Simulation summary

orthorhombic Na2LiRhH4 (sodium lithium rhodium hydride) [Cmcm]
functional: r2SCAN
modulus of the lithium nuclear quadrupole coupling e²Qq/h: 0.169 MHz
highest NQR transition frequency for Li: 0.094 MHz
V_zz at the Rh nucleus: 19.6 ×10²¹ V/m²
asymmetry parameter η of the Rh EFG tensor: 0.02

tetragonal YRu2Ga2C (yttrium ruthenium gallium carbide) [P4/mmm]
functional: r2SCAN
CIE 1976 lightness: 74
a* value: 3
b* coordinate in CIELAB colour space: 6
metric chroma C*_ab: 7

hexagonal Sc3Ir2In3 intermetallic [P-62m]
functional: r2SCAN
ε″ (interband, 0.5 eV): 68
ε″ (interband, 0.75 eV): 62
ε″ (interband, 1 eV): 44
ε″ (interband, 1.25 eV): 29
ε″ (interband, 1.5 eV): 20
ε″ (interband, 2 eV): 20

monoclinic NaNd2RuO6 (sodium neodymium ruthenium oxide) [P21/c]
functional: r2SCAN
electron DOS mass m_de: 4.7 m_0
conduction band effective density of states N_c at room temperature: 2.5e+20 cm^-3
energy of the next same-spin conduction band above the lowest conduction band: 0.08 eV
effective mass of holes: 5.5 m_0
hole density-of-states effective mass: 5.5 m_0
N_v at room temperature: 3.2e+20 cm^-3